α-cristobalite SiO2(101) with 4.9 single silanols per nm², band of the Hf-O stretch of OH bonded to Hf (the lower in wavenumber of 2 such; one mode per cell) at the reacting site after the step Hf-O-H* + SiCl4 → Hf-O-SiCl3* + HCl (earlier: HfCl4 binds at O-H and loses Cl as HCl, then H2O replaces the grafted group's Cl with OH, releasing HCl (three times)), 1.6 nm² cell
functional: rev-vdW-DF2
remark: such values missed their lab check in r2SCAN+rVV10; the product may have lower forms
harmonic frequency ω: 545 cm⁻¹

clean ruthenium (0001) surface, Hf(NO3)4 adsorbed on a full inhibitor layer of acetic acid (bound by AcOH → C2H3O2* + ½ H2; 7.6 per nm²), slab cell with a surface area of 1.57 nm²
functional: r²SCAN+rVV10
remark: the adsorbed precursor is ionized, so this holds only at about one per cell
shortest O–H distance between the molecule and an inhibitor (O in the molecule, H in the inhibitor): 2.40 Å
precursor Hf height above the top non-hydrogen atom of the undisturbed layer: 4.1 Å
Bader net charge of the adsorbate: -0.44 e

hydroxylated monoclinic HfO2(-111), with 2.3 terminal OH and 2.3 bridging OH per nm², band of the skeletal bend at Hf bonded to six O (mixed with the skeletal bend at Mo bonded to five C and O; skeletal bend at Hf bonded to seven O; one mode per cell) at the reacting site after the step Mo(CO)6 → Mo(CO)5* + CO, 1.3 nm² cell
functional: rev-vdW-DF2
remark: not checked against measurements; the product may have lower forms; less sure, as it couples to atoms that were held
IR band intensity per simulation cell (electric field along the surface normal): 2.5 km/mol

low-density a-InGaZnO₄ (ρ = 4.75 g/cm³), O vacancy (charge +1; the missing O was bonded to 1 Ga and 2 Zn; nearest metals Ga at 1.8 Å, Zn at 2.6 Å, Zn at 2.8 Å, In at 3.0 Å and Ga at 3.7 Å)
functional: DFT-r2SCAN
remark: not checked against measurements; a learned potential made the glass; this form is never the stable one in HSE06
rms width of the whole ESR spectrum from In, Ga and H hyperfine coupling: 118.5 mT
standard deviation σ of the entire In, Ga and H hyperfine pattern in ESR after removing the nucleus with the largest contribution: 3.3 mT
spin participation ratio (as a fraction of a cell of about 170 atoms): 0.023

reaction CoClBr₂(g) + e⁻ → CoBr₂⁺(g) + Cl⁻(g) + e⁻
functional: r²SCAN-D4//ωB97X-D3(BJ)
remark: not checked against measurements; a ground state's spin is unsure
0 K thermochemical limit for the reaction: 8.56 eV

Mo deposition on an Mo(110) substrate by thermal ALD with sequential exposures to MoO₂Cl₂ and then HCOOH, doses: 10 Pa for 2 s then 100 Pa for 10 s, with 5 s purges
functional: a mean-field microkinetic model on optB88-vdW//rev-vdW-DF2 (worse than guessing on published processes)
remark: this model missed its lab check; saturation is unsure, as dense layers rebuild the surface; no growth of Mo, with solid MoO2 favoured; that may be false, as this functional puts deposition too far uphill
net Mo GPC at 200 °C: 0.00 atoms/nm²
net Mo GPC at 300 °C: 0.00 atoms/nm²
net Mo GPC at 400 °C: 0.00 atoms/nm²

gas-phase dissociation GaMe2(NH2)⁻ → GaMe2⁻ + NH2
functional: ωB97M-V//ωB97X-D3(BJ)
remark: not checked against measurements; the ion is at best metastable
dissociation energy at 0 K: 2.65 eV

a 2-atom Mo cluster on bare β-Mo2N(001), lowest form found, unreacted with the surface
functional: r²SCAN+rVV10
remark: this method missed its lab check; rests on an intact structure that is metastable against reacting with the surface; the program warned about an electronic state; the slab's magnetism may be an artefact
E_b/n relative to isolated adatoms (positive = attractive): 0.40 eV
E_detach (one atom to an isolated adatom): 0.79 eV
formation energy per atom relative to the bulk metal: 1.99 eV
per-atom atomization energy of the supported cluster, to free atoms and the bare surface: 4.00 eV

Al-doped monoclinic Hf₀.₅Zr₀.₅O₂ (P21/c) with Al on 6.25% of cation sites and charge-compensating vacancies on 1.56% of O sites, ε_xx = ε_yy = -1% referred to the polar phase's (001) plane, this phase's own lowest-energy orientation, one SQS realization, Hf₁₅Zr₁₅Al₂O₆₃
functional: r²SCAN+rVV10
average dynamical charge of Al, Born (transverse): 3.35 e
average dynamical charge of Hf, Born (transverse): 5.12 e
average dynamical charge of Zr, Born (transverse): 5.21 e
average dynamical charge of O, Born (transverse): -2.57 e

monoclinic ZrO₂, Hᵢ-Oᵢ pair, charge -1, C1 symmetry, atom: the defect's H, with 1 O and 2 Zr as neighbours
functional: DFT-r2SCAN
Einstein frequency along the stiffest axis (all other atoms fixed): 3547 cm⁻¹
second-highest vibrational wavenumber from the single-atom partial Hessian (all other atoms frozen): 978 cm⁻¹
single-atom vibrational frequency in the softest direction with all other atoms frozen: 788 cm⁻¹

pristine p(2×2)-reconstructed Si(100) with buckled dimers, surface Si atom (bonded to H and 3 Si; 0.3 Å below the adsorbate-free surface's top heavy atom) beside reacted H2Se (split into HSe (on Si) and H (on Si)), adsorbate coverage of 0.85 per nm²
functional: HSE06 ΔSCF on r²SCAN+rVV10 geometries
remark: its lab check passed, but had no case like this; other products may be lower
Si 2p3/2 core-level binding energy (CLBE, from the surface's pre-adsorption vacuum level, aligned to one measured peak): 104.68 eV
E_B(Si 2p3/2) − E_B(substrate Si 2p3/2): 0.39 eV

bare Cu(110) following chlorine adsorption, 11.2 × 10¹⁴ cm⁻² Cl added, removal of one surface atom as CuCl2(g), A = 0.72 nm² per surface cell
functional: RPBE//r²SCAN+rVV10
remark: not checked against measurements; a rebuilt layer, which a real surface needn't reach; an upper bound
E_removal (easiest site found, any ligands from the surface): -0.61 eV